DFT results

1. gas-phase dissociative ionization e⁻ + B(vinyl)Cl2 → B(vinyl)Cl + Cl⁺ + 2 e⁻: ωB97M-V//ωB97X-D3(BJ) (remark: not checked against measurements) reaction threshold energy from thermochemistry at 0 K 18.29 eV
2. atomic O adsorbed on fluorinated wurtzite ZnO(10-10), with 11.9 F per nm², coverage 0.75 per nm²: r²SCAN+rVV10 (remark: the surface is metastable, as it has a lower form; a bond of the surface opens) shortest O-Zn bond length between adsorbate and surface 1.98 Å, shortest bond length between adsorbate O and surface O 1.51 Å
3. isolated neutral Tc–Hg atom pair, lowest-energy state found, classical scattering from the repulsive branch, as a function of c.m. collision energy: scalar-relativistic ωB97M-V (remark: not checked against measurements) momentum-transfer cross section at 100 eV 5.46 Å², momentum-transfer cross section at 300 eV 3.51 Å², momentum-transfer cross section at 1000 eV 2.06 Å², momentum-transfer cross section at 3000 eV 1.16 Å²
4. aqueous conversion of [MoOCl(OH)2(H2O)2] (distorted octahedral, doublet) to [MoOCl(OH)2(H2O)] (square pyramidal, doublet), mass-balanced with liquid-phase water: r²SCAN-D4/SMD//B3LYP-D4 with no outer waters (remark: not checked against measurements) standard ΔG at 25 °C 4.1 kJ/mol
5. alpha-Al2O3 in R-3c, C on Al's site next to interstitial O, charge 0, spin 1/2, about C1 symmetry, nucleus: Al with 6 O at 1.81 to 2.08 Å, 1.88 Å from the atom with the most spin: r²SCAN on HSE06 geometries (remark: this charge is never the stable one) ²⁷Al quadrupolar coupling constant -6.24 MHz, Voronoi spin population of the atom -0.004 electrons
6. diamond cubic Si in Fd-3m, no. 227, C_{i}-As_{Si}, charge state -1: r2SCAN (remark: such values missed their lab check; one k-point can split like atoms by about 0.3 eV; the frozen core may make Si's shifts 10 to 20% too large) initial-state Si 2p core-level binding-energy shift relative to the perfect crystal, averaged over 2 atoms 4.0 Å from the defect center -0.45 eV, average initial-state Si 2p core-level shift (CLS, binding-energy scale) from pristine bulk for 2 atoms in the shell 4.5 Å from the defect center, lower in value of the shell's 2 environments -0.33 eV, initial-state Si 2p core-level shift (CLS, binding-energy scale) from pristine bulk for one atom in the shell 4.5 Å from the defect center, higher in value of the shell's 2 site classes -0.18 eV, initial-state Si 2p core-level binding-energy shift relative to the perfect crystal, averaged over 2 atoms 5.7 Å from the defect center -0.33 eV
7. amorphous-phase Si4O5N2, one CH4 molecule, lowest-energy solute site in one amorphous cell, centred 3.21 Å from the nearest atom of the solute-free host, minimum solute–host separation r(H–O) = 2.49 Å: PBE0-D3(BJ) on r²SCAN+rVV10 geometries (remark: not checked against measurements; a learned potential made the glass) gas insertion energy E_ins (w.r.t. the free gas, negative for binding) -0.32 eV
8. polar o-HfO2 co-doped on the cation sublattice with La (3.12%) and Ta (3.12%), zero stress, one Hf30LaTaO64 SQS supercell, coherent switching, oxygen moving across the cation planes, Pbcm pathway: LDA (remark: not checked against measurements) barrier height for polarization switching 156.6 meV per formula unit, relative energy of the reversed state (initial state = 0, dopants not redistributed) 0.0 meV per formula unit, ferroelectric polarization Ps along c, half of the total reversal 2P_s 67.5 μC/cm2
9. non-crystalline HfO2 on top of a single MoS2 monolayer, mean line of the regular Hf atoms inside the amorphous HfO2 in a stack: PBEsol on HSE06+D3(BJ) geometries (remark: one small model of the interface; the frozen core made Hf's shifts 21% too large in test molecules) spread (standard deviation) of initial-state 4f core-level shifts among hafnium atoms 0.25 eV
10. dissociative attachment process e + SnCl2 → Cl + SnCl⁻ in the gas phase: r²SCAN-D4//ωB97X-D3(BJ) (remark: not checked against measurements) reaction threshold energy from thermochemistry at 0 K 2.52 eV
11. aqueous oxidation of the Si-Si bond of Si(GeH3)2(OH)-SiH3 (a cluster model of SiGe) by HO2⁻, microsolvated by 3 additional H2O, c(etchant) = 1 mol/L, oxidation in multiple steps: ωB97M-V/SMD//B3LYP-D4 (remark: this method missed its lab check; the change with temperature is unreliable) Δ‡G at 80 °C (greatest increase from the reactants or any preceding local minimum) 45.7 kJ/mol, log₁₀(k_TST/s⁻¹) per bond (80 °C, [etchant] = 1 M) 6.1
12. InGaZnO4 in a low-density amorphous state at 5.53 g/cm³, O atom (bonded to 2 In and 1 Zn; 3.30 Å from the defect) at an O vacancy holding one H (charge -1; as H on metal; the missing O was bonded to 3 In and 1 Ga; nearest metals Ga at 2.0 Å, In at 2.2 Å, In at 2.3 Å, In at 2.7 Å and In at 3.0 Å): r2SCAN (remark: not checked against measurements; a learned potential made the glass; metals trap two of the electrons, and in HSE06 such forms are almost never as stable as charge +1; without the cell's charged background, about 0.2 eV higher per unit of positive charge; with the core hole its sign may differ) initial-state contribution to the O 1s binding energy shift from the average over O atoms in the defect-free film -0.47 eV, ΔEB(O 1s, initial state) with respect to the same site in the defect-free cell 0.11 eV
13. Ge in Fd-3m, no. 227, Al substituting for Ge at the 90° Shockley partial, Burgers vector 1/6⟨112⟩, line along ⟨110⟩, glide plane (111), core structure: glide set, with the double-period reconstruction, one defect per 16.1 Å of line: r2SCAN nearest-neighbor distance of Al at the dislocation core, charge state -1 2.47 Å, Loewdin partial charge of the aluminum atom at the dislocation core, for overall defect charge -1 0.15 e, distance from the dislocation core center to the most stable site, q = -1 4.3 Å, excess Voronoi cell volume in the defect-free core at its preferred segregation site (charge state -1) 7.2 %
14. Ga-doped rutile TiO2 with 2 Ga replacing Ti and 1 O vacancy per 8 formula units, most stable configuration considered, (001) epilayer with +2% biaxial strain, P1 symmetry, undistorted rutile axes ordered so that a ≤ b, one domain, fixed cell, 0 K: PBEsol (remark: the same calculation in r2SCAN+rVV10 missed its lab check; the cell is polar, so this may be a frozen ferroelectric's response; undoped rutile TiO2 comes out much too soft) smallest principal static dielectric constant εs,min 53.0, middle eigenvalue of the static dielectric tensor 80.4, static relative permittivity εr (maximum principal value) 128
15. (-111)-oriented monoclinic HfO2 after surface hydroxylation (2.3 × 10¹⁴ terminal and 2.3 × 10¹⁴ bridging OH groups/cm²), C atom (bonded to 3 H and C) of intact adsorbed SiMe3(OEt), surface coverage 0.76 nm⁻²: r²SCAN ΔSCF on r²SCAN+rVV10 geometries (remark: its lab check passed, but had no case like this) C 1s core-electron binding energy (CEBE) from the adsorbate-free substrate's vacuum level on a scale anchored to one measured line 290.28 eV
16. splitting of SiBr3CH3* into SiBr3* and CH3* on the TaSi2(10-12) surface with silicon as the outermost layer: rev-vdW-DF2 (remark: this method missed its lab check; only an estimate, as no saddle converged; further bonds break past the saddle) activation energy (Ea) relative to the adsorbed reactant state 1.41 eV, apparent activation barrier, referenced to the gas-phase reactant 0.89 eV
17. Si36F8O68 model of FSG (SiOF) containing 7 atom % F, one NO molecule, most favorable site in one cell, center to nearest glass atom 2.95 Å before insertion, shortest contact after insertion 2.88 Å for N–O, no thermal motion: r²SCAN+rVV10 (remark: the glass is a bond-switching model; the search can miss sites where the gas takes an electron or reacts) net Bader charge on the molecule -0.01 e, molecular spin population as a fraction of that of the isolated molecule 0.97, internuclear distance of the molecule's bond 1.165 Å, greatest distance moved by any atom of the glass 0.06 Å, strain energy stored in the glass 0.00 eV
18. antipolar orthorhombic Pbca HfO2 with a calcium cation fraction of 3.12% and a compensating oxygen-vacancy concentration of 1.56% of O sites, film constrained in plane to the (111) net of the polar phase, biaxially strained by -3%, own lowest-energy orientation, alloy modeled by one Hf31CaO63 SQS: LDA (remark: not checked against measurements) shortest edge length of the pseudo-cubic unit cell 4.907 Å, bpc (apc ≤ bpc ≤ cpc) 4.975 Å, largest of the three pseudocubic cell lengths 5.123 Å
19. ZrCo2Si2 in I4/mmm, averaged over orientations, single crystal with fully diffuse surfaces: r²SCAN + a Boltzmann size-effect model (remark: not checked against measurements; its bulk resistivity comes from a calculation that missed its lab check) electrical resistivity as a 5 nm thin film at 295 K 28.0 μΩ-cm, electrical resistivity as a 10 nm thin film at 295 K 21.1 μΩ-cm, electrical resistivity as a 20 nm thin film at 295 K 17.4 μΩ-cm, electrical resistivity as a 50 nm thin film at 295 K 15.2 μΩ-cm
20. amorphous mixed oxide of indium, gallium and zinc in the atomic proportions 1:3:2, Ga atom (bonded to 4 O; 2.81 Å from the defect) at an O vacancy holding one H (charge +1; as H on metal; the missing O was bonded to 1 In and 2 Ga; nearest metals Ga at 1.8 Å, In at 2.1 Å, Ga at 2.8 Å, Ga at 3.2 Å and Ga at 3.2 Å): LAK on r²SCAN geometries (remark: such values missed their lab check; a learned potential made the glass) nuclear quadrupole coupling constant C_Q of ⁷¹Ga -10.3 MHz
21. adsorbed Ti(CH3)Cl3 on Si-terminated C54-TiSi2(111): optB88-vdW//rev-vdW-DF2 (remark: the same calculation in rev-vdW-DF2 missed its lab check; some starts fell apart, so it may be short-lived) binding energy to the surface (negative if bound) -1.14 eV, E_form using solid Ti and CH4, HCl and H2 gases as references -4.31 eV
22. alpha-quartz SiO2 in P3221, interstitial Na, net spin 1 μB at charge 0 and 0 μB at charge -1, in a metastable form at charge 0: HSE06 (remark: one charge is never the lowest (negative U)) mass-weighted atomic displacement between the relaxed 0 and -1 charge states 8.02 amu^½ Å, max. atomic displacement, 0/-1 0.59 Å
23. CH3CHCH3* on γ-TiAl(110) with Al termination: rev-vdW-DF2 (remark: this method missed its lab check) formation energy ΔEf with respect to gaseous CH4 and H2 1.84 eV
24. CCHCHCCCO adsorbed on Rh(211): optB88-vdW//rev-vdW-DF2 (remark: the same calculation in rev-vdW-DF2 missed its lab check) formation energy referenced to gas-phase CH4, H2O and H2 6.89 eV
25. bare Mo(110), ordered monolayer of the carboxylic acid C11H5F17O2 (R-COOH → RCOO* + ½ H2, R = 1H,1H,2H,2H-perfluorodecyl), 2.38 molecules per nm², 1 per cell: rev-vdW-DF2 (remark: not checked against measurements; a carboxylate has bent over, and binds through its carbon too) monolayer formation energy per molecule from the uncoated substrate and the vapor (negative values favorable) -3.01 eV, energy change per unit area on reaction of the gas with the uncoated surface (negative if energy is released) -7.2 eV/nm²
26. polar o-ZrO2 co-doped on the cation sublattice with In (3.12%) and Nb (3.12%), zero stress, single Zr30InNbO64 SQS, homogeneous polarization switching via the tetragonal phase: r²SCAN+rVV10 VTS per cation 33.99 Å³, calculated bandgap (at the transition state) 3.78 eV
27. TiN(001)/a-HfO2/TiN(001) (+5.2 O/nm²), added O atom (bonded to 6 Ti at 2.19 to 2.24 Å; 4.3 Å into the electrode from the electrode's outer plane) at O on N's site (4.3 Å into the electrode from the electrode's outer plane) in a stack: PBEsol ΔSCF on r²SCAN geometries (remark: atoms' shifts narrowly missed their lab check; one small model of the interface; the stack has a lower, rebuilt form; the shift's zero is unsure by a few tenths of an eV; includes this model's interface dipole) ΔEB(O 1s) relative to the mean EB 3 to 5.5 Å from the metal in amorphous HfO2 without the defect 1.36 eV, initial-state component of the O 1s CLS vs. the mean line in defect-free a-HfO2 at 3–5.5 Å from the metal 2.21 eV, final-state relaxation contribution to the O 1s BE shift relative to the average for atoms 3 to 5.5 Å from the metal in pristine amorphous HfO2 -0.85 eV
28. aqueous SiF3-CH2SiH3 + F⁻ reaction (Si-C cleavage, SiC or SiCO cluster model), extra explicit waters: 3, etchant: 1 M, mechanism: associative: PBE0-D3(BJ)/SMD//B3LYP-D4 (remark: this method missed its lab check; no saddle was found, so a constrained structure stands in for it; in ωB97M-V/SMD it lies below a neighboring minimum, so is no barrier from that side) free energy of the Si–F bond-forming transition state TS1 relative to the isolated reactants at 25 °C 33.1 kJ/mol
29. gas-phase dissociative ionization e⁻ + InMeCl → InMe + Cl⁺ + 2 e⁻: B2GP-PLYP-D3(BJ)//ωB97X-D3(BJ) (remark: not checked against measurements) reaction threshold energy from thermochemistry at 0 K 15.59 eV
30. N(CH3)3 loss from AlH2(N(CH3)3)* to give AlH2* + N(CH3)3* on RuAl(100) (Al-terminated): RPBE//rev-vdW-DF2 (remark: the barrier may be too low, as DFT didn't follow the whole path) activation energy (Ea) relative to the adsorbed reactant state 0.65 eV
31. second transition state in the aqueous cleavage of the Si-Cl bond of Si(OSiH3)(OH)2-Cl (a cluster model of SiO2 with leftover Cl) by acid hydrolysis with H3O⁺, 3 further explicit waters, etchant at 1 mol/L, associative path; at this point: Si-Cl breaks and H transfer: ωB97M-V/SMD//B3LYP-D4 Wiberg bond order (WBO) of the silicon–chlorine bond to the leaving group 0.37, q_IAO(central Si) 1.85 e, charge of the departing Cl atom in the intrinsic atomic orbital basis -0.66 e
32. clean ZrN(100) slab, etch step SF6(g) → 2 F (each on 1 Zr) + SF4 (on 1 Zr), where the SF4 is held only through its F, with no bond from its S to the surface (SF6 breaking its S-F bond), 1.36 nm² slab cell: r²SCAN+rVV10 (remark: its electronic state is in doubt) ZPE(product) − ZPE(separated reactants) -0.13 eV